Calculations on Sb2Ti(101) surface (space group I4/mcm, no. 140) (4.4 Å thick film) with PBE yield a work function of 4.5 eV.
Calculations on Hf5ZrC2N4 (space group Cmmm) with PBE yield a formation energy of -1.5 eV per atom.